DFT results

Crystal  System  Functional  Remark  Result
β-Si3N4  phosphorus–oxygen complex (P(Si)–O(i)), spin state with total moment 0 μB for defect charge +1 and 1 μB for defect charge 0, metastable form of the defect at charge 0  DD-r²SCAN  the pair isn't bound at some charges  mass-weighted structural difference ΔQ = (Σ mi ΔR_i²)^½ between charge states +1 and 0 2.01 amu^½ Å; peak atomic displacement for the +1/0 charge-state pair 0.23 Å
monoclinic HfO2  scandium–vacancy complex (Sc(Hf)–V(O)), on O bonded to 3 Hf at 2.08 Å on average, magnetization 0 μB per cell at charge +1 and 1 μB per cell at charge 0, not the lowest-energy form at charge 0  r2SCAN meta-GGA  -  mass-weighted structural difference ΔQ = (Σ mi ΔR_i²)^½ between charge states +1 and 0 3.24 amu^½ Å; peak atomic displacement for the +1/0 charge-state pair 0.24 Å
GaAs  arsenic–hydrogen complex (As(Ga)–H(i)), spin state with total moment 0 μB for defect charge +1 and 1 μB for defect charge 0, metastable form of the defect at charge +1  HSE06 hybrid DFT  one charge is never the lowest (negative U)  mass-weighted structural difference ΔQ = (Σ mi ΔR_i²)^½ between charge states +1 and 0 1.52 amu^½ Å; peak atomic displacement for the +1/0 charge-state pair 0.06 Å
α-Al2O3  tantalum incorporated on the aluminum sublattice (Ta(Al)), spin state with total moment 1 μB for defect charge -3 and 0 μB for defect charge -4, metastable form of the defect at charge -4  HISS  one charge is never the lowest (negative U)  mass-weighted structural difference ΔQ = (Σ mi ΔR_i²)^½ between charge states -3 and -4 2.08 amu^½ Å; peak atomic displacement for the -3/-4 charge-state pair 0.22 Å